the aqueous cleavage of the Si-C bond of Si(OH)2-CH2 in the ring Si(OH)2CH2(SiH2CH2)2 (a cluster model of SiC or SiCO) by HF2⁻, 3 further explicit waters, etchant at 1 mol/L, associative path by ωB97M-V/SMD//B3LYP-D4 (remark: this method missed its lab check; the change with temperature is unreliable) → Gibbs free energy barrier at 80 °C (largest rise from the reactants or any preceding minimum) 164.2 kJ mol⁻¹, base-10 logarithm of the per-bond Eyring rate in s⁻¹ at 80 °C and an etchant concentration of 1 mol L⁻¹ -11.4
oxidation of the Si–Ge bond in SiH₃-GeH₃ (a cluster model of SiGe) by aqueous H₂O₂ in the presence of NH₃, microsolvated by 3 additional waters, 1 M etchant with its components preassociated, oxidation via a stepwise route by ωB97M-V/SMD//B3LYP-D4 (remark: this method missed its lab check; the change with temperature is unreliable; ωB97M-V's barriers for Ge and SiGe are far above those from measured etch rates) → Gibbs free energy barrier at 80 °C (largest rise from the reactants or any preceding minimum) 91.5 kJ mol⁻¹, log10(k_Eyring/s⁻¹) per bond at 80 °C with 1 mol/L pre-associated etchant -0.7
aqueous cleavage of the Sn-O bond of Sn(OH)3-OIn(OH)2(H2O) (a cluster model of an oxide of In, Ga, Zn or Sn, such as IGZO or ITO) by water, 3 extra explicit H2O, pure water, hydrolysis reaction by ωB97M-V/SMD//B3LYP-D4 (remark: this method missed its lab check; the change with temperature is unreliable; the metal has fewer neighbors than in many solids, so may react far more easily than its film; the metal may hold too few waters; ωB97M-V's barriers on metals are below measured ones; forms with a further bridge, which can be much lower, were left out) → Gibbs free energy barrier at 80 °C (largest rise from the reactants or any preceding minimum) 42.2 kJ mol⁻¹, log10 of the Eyring rate constant per bond (s⁻¹) in pure water at 80 °C 6.6, Gibbs free energy barrier at 160 °C (largest rise from the reactants or any preceding minimum) 41.1 kJ mol⁻¹, log10 of the Eyring rate constant per bond (s⁻¹) in pure water at 160 °C 8.0
reaction in which H₂O₂ in water oxidizes the indium–phosphorus bond of the InP model cluster In(OH)₂(H₂O)-PH₂, with 2 extra water molecules treated explicitly, 1 mol L⁻¹ etchant, oxidation via a multistep mechanism by ωB97M-V/SMD//B3LYP-D4 (remark: this method missed its lab check; the change with temperature is unreliable; B3LYP-D4 and ωB97M-V disagree, so the saddle may be misplaced; probably too high, as this functional overestimates saddles with a long O-O bond; the metal has fewer neighbors than in many solids, so may react far more easily than its film; the metal may hold too few waters; ωB97M-V's barriers on metals are below measured ones) → Gibbs free energy barrier at 80 °C (largest rise from the reactants or any preceding minimum) 121.3 kJ mol⁻¹, base-10 logarithm of the per-bond Eyring rate in s⁻¹ at 80 °C and an etchant concentration of 1 mol L⁻¹ -5.1
Ga-N bond breaking by HF₂⁻(aq) in GaN modeled as a GaF₂(H₂O)-NHGa(OH)₂(H₂O) cluster, 3 additional explicit water molecules, 1 M etchant, pathway in which the metal first binds the incoming group by ωB97M-V/SMD//B3LYP-D4 (remark: this method missed its lab check; the change with temperature is unreliable; rough, as its top isn't a saddle; the metal has fewer neighbors than in many solids, so may react far more easily than its film; the metal may hold too few waters; ωB97M-V's barriers on metals are below measured ones; forms with a further bridge, which can be much lower, were left out) → Gibbs free energy barrier at 80 °C (largest rise from the reactants or any preceding minimum) 55.6 kJ mol⁻¹, base-10 logarithm of the per-bond Eyring rate in s⁻¹ at 80 °C and an etchant concentration of 1 mol L⁻¹ 4.6
the aqueous cleavage of the Ti-O bond of TiF3-OTi(OH)3 (a cluster model of TiO2) by HF, 3 further explicit waters, etchant at 1 mol/L, a path on which the metal first binds the new group by ωB97M-V/SMD//B3LYP-D4 (remark: this method missed its lab check; the change with temperature is unreliable; the metal has fewer neighbors than in many solids, so may react far more easily than its film; the metal may hold too few waters; ωB97M-V's barriers on metals are below measured ones; forms with a further bridge, which can be much lower, were left out) → Gibbs free energy barrier at 80 °C (largest rise from the reactants or any preceding minimum) 55.5 kJ mol⁻¹, base-10 logarithm of the per-bond Eyring rate in s⁻¹ at 80 °C and an etchant concentration of 1 mol L⁻¹ 4.7
Si-C cleavage by OH⁻(aq) in SiF₃-CH₂Si(OH)₃ (cluster model for SiC or SiCO), associative attack at 1 molar etchant, with 3 more water molecules included explicitly by ωB97M-V/SMD//B3LYP-D4 (remark: this method missed its lab check; the change with temperature is unreliable) → ΔG‡ at 80 °C (maximum rise in G from the reactants or any prior on- or off-path minimum) 141.4 kJ mol⁻¹, base-10 logarithm of the per-bond Eyring rate in s⁻¹ at 80 °C and an etchant concentration of 1 mol L⁻¹ -8.1
silicon–oxygen bond rupture by HF together with a second HF in water for the Si(OSiH₃)(CH₃)₂–OSiH₃ cluster representing a low-k organosilicate, 3 additional explicit water molecules, 1 M preassociated etchant, direct pathway without adduct formation by ωB97M-V/SMD//B3LYP-D4 (remark: this method missed its lab check; the change with temperature is unreliable) → Gibbs free energy barrier at 80 °C (largest rise from the reactants or any preceding minimum) 88.7 kJ mol⁻¹, log10(k_Eyring/s⁻¹) per bond at 80 °C with 1 mol/L pre-associated etchant -0.3